At the DD-PBE0 on HSE06 geometries level, carbon on the silicon site complexed with a hydrogen interstitial defect in zinc-blende Si$_{0.5}$Ge$_{0.5}$ (an ordered alloy, charge 0, spin 1/2, about C3v symmetry, nucleus: Ge with 1 H at 2.16 Å and 3 Si at 2.35 Å, with the most spin) (remark: the isotropic part lacks core polarization) shows an isotropic ⁷³Ge hyperfine constant of -30.9 MHz and an anisotropic ⁷³Ge hyperfine coupling constant b (A∥ = a + 2b) of -24.5 MHz. According to DD-PBE0 on HSE06 geometries, a vacancy of Ge next to a vacancy of Ge in diamond-cubic Ge in Fd-3m (at the measured lattice, charge -2, spin 1, about C2h symmetry, nucleus: Ge with 3 Ge at 2.48 to 2.52 Å, with the most spin, mean of 4 alike) (remark: the ground state is unsure; probably depends on the cell's size; the isotropic part lacks core polarization) has an isotropic ⁷³Ge hyperfine constant of -46.8 MHz and an anisotropic ⁷³Ge hyperfine coupling constant b (A∥ = a + 2b) of -2.40 MHz. According to r2SCAN on HSE06 geometries, a vacancy of Ge in α-quartz GeO2 in P3121 (charge -1, spin 1/2, about C1 symmetry, nucleus: Ge with 4 O at 1.73 to 1.74 Å, 4.42 Å from the atom with the most spin) (remark: this charge is never the stable one; the isotropic part lacks core polarization) has an isotropic ⁷³Ge hyperfine constant of 1.10 MHz and an anisotropic ⁷³Ge hyperfine coupling constant b (A∥ = a + 2b) of 0.04 MHz. According to DFT-HSE06, germanium on the silicon site complexed with nitrogen on the oxygen site in alpha-quartz silica (charge +1, spin 1, about C1 symmetry, nucleus: Ge with 3 O at 1.70 to 1.71 Å and 1 N at 1.90 Å, part of the defect, 1.9 Å from the atom with the most spin) (remark: the isotropic part lacks core polarization) has an isotropic ⁷³Ge hyperfine constant of 9.63 MHz and an anisotropic ⁷³Ge hyperfine coupling constant b (A∥ = a + 2b) of 0.39 MHz.